First-principles data

revTPSS gives SnTaS$_{3}$Se [P3m1] (remark: doubtful) a density of states within about 0.4 eV of the Fermi energy of 0.289 states/eV per atom.
r2SCAN gives a neutral Cu vacancy in ZnCuRhLa [R3m] (supercell size: 32 atoms) a density of states within about 0.4 eV of the Fermi energy of 0.471 states/eV per atom.
PBEsol gives Fe substituting for Ni in Ni2Cu4Al9 [P-3m1] (1 in 6) a density of states within about 0.4 eV of the Fermi energy of 0.228 states/eV per atom.
PBEsol gives Pb$_{8}$CuMg$_{15}$ [F$\bar{4}$3m] a density of states within about 0.4 eV of the Fermi energy of 0.172 states/eV per atom.